aqueous cleavage of the Si-O bond of SiF3-OB(OH)3⁻ (a cluster model of borosilicate glass) by water, associative pathway in pure water, 3 extra explicit H2O
functional: ωB97M-V/C-PCM//B3LYP-D4
remark: this method missed its lab check
Gibbs free energy of the reactant complex relative to the separated reactants at 25 °C: 5.4 kJ/mol
Gibbs energy of activation Δ‡G for TS1 measured from the isolated reactants (formation of the Si-O bond, 25 °C): 19.9 kJ/mol
Gibbs free energy of the first intermediate (adduct) relative to the separated reactants at 25 °C: 13.5 kJ/mol
ΔG(IM2) relative to isolated reactants (adduct, T = 25 °C): -6.3 kJ/mol
free energy of the third activated complex (H transfer) relative to the sum of the individual reactant free energies at 25 °C: 17.6 kJ/mol
Gibbs energy of the third reaction intermediate (adduct) minus the summed Gibbs energies of the individual reactants at 25 °C: -2.1 kJ/mol

reaction HI* + O* → OH* + I* on Si-terminated hexagonal MoSi2(10-11)
functional: harmonic transition-state theory on rev-vdW-DF2
remark: this method missed its lab check on barriers; the surface itself rearranges
log10 kb (s⁻¹ per site, unit coverages) at 300 °C: 1.6

amorphous In-Ga-Zn oxide (In:Ga:Zn = 5:1:6), O atom (bonded to 1 In, 1 Ga and 1 Zn; 2.83 Å from the defect) at an O vacancy holding one H (charge +1; as H on metal; the missing O was bonded to 1 In, 1 Ga and 2 Zn; nearest metals Zn at 1.9 Å, In at 2.0 Å, Ga at 2.9 Å, Zn at 3.5 Å and Zn at 3.6 Å)
functional: r2SCAN meta-GGA
remark: such values missed their lab check; a learned potential made the glass; includes a lasting rearrangement of the glass
¹⁷O C_Q: 3.34 MHz
asymmetry parameter η of the electric field gradient tensor: 0.47

activated complex of the bimolecular gas-phase abstraction in which AlH(CH₃)₂ and NH₂ react to form AlH(CH₂)(CH₃) and NH₃, reaction path with spin multiplicity 2
functional: ωB97X-D3(BJ)
C-H distance (breaking bond): 1.35 angstrom
C-H Mayer bond order (breaking bond): 0.52
r(N–H) for the bond being formed: 1.41 angstrom
Mayer bond order of the forming N-H bond: 0.35

zinc-blende gallium(III) arsenide (F4̄3m), gold-for-gallium substitution, charge state -2
functional: DFT (PBEsol)
remark: from a small supercell, whose images affect the defect strongly
on-site IFC of Au (isotropic): 6.8 eV/Å²

an isolated pair of neutral He and Kr atoms, lowest electronic state found, positive if the Kr end is positive
functional: scalar-relativistic r2SCAN
electric dipole moment at an internuclear distance of 0.3 Å: 3.21 D
electric dipole moment at an internuclear distance of 0.35 Å: 3.73 D
electric dipole moment at an internuclear distance of 0.4 Å: 4.49 D
electric dipole moment at an internuclear distance of 0.45 Å: 4.79 D
electric dipole moment at an internuclear distance of 0.5 Å: 4.53 D
electric dipole moment at an internuclear distance of 0.6 Å: 3.58 D

β-Si3N4(0001) with 6.0 OH and 6.0 NH per nm², reaction O-H* + SiMe3(NMe2) → O-SiMe3* + HNMe2 (SiMe3(NMe2) = (dimethylamino)trimethylsilane), 1.50 nm² cell
functional: r2SCAN+rVV10
remark: this method missed its lab check on barriers; a higher saddle may lie on the way; the saddle covers only part of the step; the slab has a lower form
ΔE‡ (from the adsorbed state): 0.57 eV
apparent barrier (transition state vs. separated reactants): -0.37 eV

CoAl (cobalt monoaluminide) (Pm3̄m), free-standing wire, 0.66 nm across and running along [110],, 12 atoms per unit cell, composition Al₆Co₆
functional: DFT (PBEsol)
remark: this method missed its lab check on elements' work functions
work function: 4.36 eV

reactant complex of the gas-phase reaction Ru(chd)(CO)2 + cyclo[NHSiH2NHSiH2] → RuH(cyclo[NSiH2NHSiH2])(chd)(CO)2, singlet; second reactant: a molecular model of a silazane ring of two Si; surface modeled: silicon nitride; chd: 1,3-cyclohexadiene
functional: ωB97X-D3(BJ)
remark: a structure keeps a stray imaginary mode
S_rel (298 K, 1 bar, separated reactants as zero): -185.0 J/(mol K)

OH on Se's site in free-standing monolayer PdSe2 (pentagonal)
functional: rev-vdW-DF2
remark: a lower bound, as the guest's own compounds aren't counted; not checked against measurements
formation energy in the neutral charge state in the Se-rich limit, with O and H referenced to gas-phase O₂ and H₂, respectively: -0.50 eV
formation energy in the neutral charge state in the Pd-rich limit, with O and H referenced to gas-phase O₂ and H₂, respectively: -0.69 eV

interstitial Co in amorphous CaMgSi₂O₆, q = +2, mean over supercells
functional: r2SCAN meta-GGA
remark: a learned potential made the glass
Bader charge of cobalt (Co) at the saddle point of the diffusion hop: 1.29 e
net spin moment at the transition state of migration: 3 μ_B
nearest-neighbor distance of Co at the transition state of migration: 1.81 angstrom
strain energy of the glass at the transition state of migration: 3.42 eV

ring cleavage of surface-bound cyclo[CCCH₂CH₂CCCH₂CH] to give the open-chain species CCH₂CH₂CCCH₂CHC* on Ir(111)
functional: RPBE//rev-vdW-DF2
Ea from the adsorbed reactant: 1.03 eV

AlEt3 adsorbed on Ge(100)-(2×1), with one Cl on each dimer atom, coverage 0.78 per nm², reacted: split into AlC4H10Cl (with Cl from the surface, on Cl) and C2H5 (on Ge), 1 Al-C bond opened
functional: r2SCAN+rVV10
remark: not checked against measurements; counts from the monomer, though the vapour can be largely dimers; other products may be lower
reactive adsorption energy E_ads vs. gas-phase adsorbate (more negative = stronger binding): -2.02 eV

Zn₂SiO₄ (amorphous), reaction Si-O + H2O → Si-OH + H-O of one molecule with one Si-O bond, at one 1.6 Å bond between the attacked Si (bonded to 4 O) and the leaving O (bonded to 1 Si and 1 Zn, bond angle 109°), selected for its low transition state
functional: r2SCAN on r2SCAN+rVV10 geometries
remark: not checked against measurements; a learned potential made the glass; other bonds change too; the search is unsure in glasses with a metal
encounter complex energy relative to the infinitely separated molecule and glass: -0.84 eV

corundum (aluminium oxide), interstitial nitrogen, charge -1, C1 symmetry, local vibrational mode: the 2nd highest of 2
functional: RPBE at r2SCAN's lattice
remark: its lab check passed, but had no case like this; may lie within the host's longitudinal optical band
harmonic vibrational frequency: 895 cm-1

Si(111) surface with all other surface sites capped by H, reaction SiH4(g) → SiH3* + H* (dissociative adsorption) at two neighbouring top atoms (bare Si and bare Si), A = 1.15 nm² per surface cell
functional: HSE06-D3(BJ)//r2SCAN+rVV10
remark: r2SCAN+rVV10 missed its lab check on barriers
transition-state energy relative to the adsorbed state: 0.18 eV
apparent activation energy (TS relative to the separated reactants): -0.14 eV
ΔE‡_rev: 2.50 eV
overall energy barrier (largest rise from any state to a later one): 0.18 eV

β-MgPd₃ (Pm3̄m), geometry optimized at the r²SCAN level
functional: r2SCAN + Boltzmann transport with a constant mean free path
remark: not checked against measurements
[ρ(B) − ρ(0)]/ρ(0) (orbital, B ⊥ J, mean of three axes, Bλ = 100 T nm): 2.0 %
[ρ(B) − ρ(0)]/ρ(0) (orbital, B ⊥ J, mean of three axes, Bλ = 1000 T nm): 45 %
longitudinal Lorentz-force magnetoresistance Δρ/ρ0 (three-axis mean, B × mean free path = 100 T nm): 0.62 %
longitudinal Lorentz-force magnetoresistance Δρ/ρ0 (three-axis mean, B × mean free path = 1000 T nm): 11 %

amorphous InGaZnO₄ cooled from the melt at 3 K/ps, Zn atom (bonded to 4 O; 3.34 Å from the defect) at an O vacancy holding two H (charge 0; as two H on metals; the missing O was bonded to 3 In and 1 Zn; nearest metals Zn at 1.9 Å, In at 2.2 Å, In at 2.2 Å, In at 2.3 Å and Ga at 3.1 Å)
functional: r2SCAN meta-GGA
remark: such values missed their lab check; a learned potential made the glass
⁶⁷Zn quadrupolar coupling constant C_Q: 15.8 MHz
asymmetry parameter η of the electric field gradient tensor: 0.56

polar orthorhombic Hf₀.₅Zr₀.₅O₂ with Ti substituting for 6.25% of the cations, (001)-oriented film at +3% biaxial strain, single Hf₁₅Zr₁₅Ti₂O₆₄ special quasirandom structure
functional: r2SCAN+rVV10
cell volume per cation: 34.76 Å³
mean displacement of the anions along the polar axis from the cubic fluorite positions: 0.218 angstrom
mean in-plane stress (tensile positive): 9.8 GPa

TiN (titanium mononitride) (Fm3̄m), (3 1̄ 1) facet, unreconstructed stepped surface with (100) terraces, edge termination ranked second in stability by PBEsol at midpoint chemical potentials, minimum coordination number 3 (on Ti), N-deficient by 0.5 atoms per period vs. bulk and terraces
functional: RPBE on rescaled PBEsol geometries
remark: not checked against measurements
surface energy per unit area (chemical potentials midway between the pure elements' limits): 2.30 J/m²

methylated amorphous SiO2 (a model of SiOCH), with 2.8 Si-CH3 and 1.4 OH per nm², reaction O-[C3H9Si]* + Ta(NtBu)(NMe2)3 → O-Ta(NtBu)(NMe2)2* + [C3H9Si]NMe2 (Ta(NtBu)(NMe2)3 = (tert-butylimido)tris(dimethylamido)tantalum) at a full inhibitor layer of (dimethylamino)trimethylsilane (bound by SiMe3(NMe2) + H* → SiC3H9* + C2H7N; 0.7 per nm²), 1.45 nm² cell, gas at 10 Pa
functional: transition-state theory on rev-vdW-DF2//r2SCAN+rVV10
remark: not checked against measurements; from a constrained structure, not a true saddle; one patch of a glass that a learned potential made; the slab may have a lower form; with estimated vibrations
log10(k/s⁻¹) from the adsorbed state at 250 °C: -5.7

the gas-phase dissociative electron attachment e⁻ + GeMe3(StBu) → GeMe3 + StBu⁻
functional: ωB97M-V//ωB97X-D3(BJ)
remark: not checked against measurements
thermochemical onset at 0 K: 1.35 eV

gas-phase addition Ta((CH3)3CN)(N(CH3)2)3 + H2 → TaH((CH3)3CNH)(N(CH3)2)3
functional: ωB97X-D3(BJ)
entropy of activation at 298 K with respect to the free reactants (singlet channel, 1 bar standard state): -108.5 J/(mol K)
ΔZPVE from the separated reactants to the singlet TS: 8.4 kJ/mol

CaF₂ (calcium difluoride) (Fm3̄m), fluorine vacancy, charge -1, atom: Ca with 7 F at 2.39 to 2.46 Å, 2.3 Å from the defect
functional: r2SCAN meta-GGA
remark: leaves out electrons in basins with no nucleus
ground-state Bader charge of Ca: 1.54 e